Computed values

Crystal & Symmetry & Case & Theory & ΔE$_{sub}$ [eV] \\
\hline
Nb$_5$BSi$_3$ & P6$_3$/mcm & Al at the B position (AlB), 1 out of 4 & DFT-PBEsol & 2.41 \\